AgCu2SbTe4 (space group I-42m, no. 121), -0.75% (110) biaxial strain by r2SCAN meta-GGA -> density of states within about 0.2 eV of the Fermi level 0.160 states/eV per atom, energy relative to the unstrained cell 0.884 meV/atom, mean in-plane stress, positive in tension -0.646 GPa
Ca2HfSnO6 (space group C2/m) by r2SCAN meta-GGA -> mean distance from the Ca site to its 5 nearest neighbours 2.409 Å
Ba2Au2Ag2Sn3Ge (space group C2, no. 5) by HISS+SOC -> density of states within about 0.4 eV of the Fermi level 0.296 states/eV per atom
HfSSe (space group P3m1, no. 156), at p = 0.5 GPa by rVV10 -> calculated band gap 0.3 eV